Computed values

With SG4, we obtain for La substituting for Hf in Hf2S (P63/mmc) (1 in 16) a substitutional energy of 1.48 eV.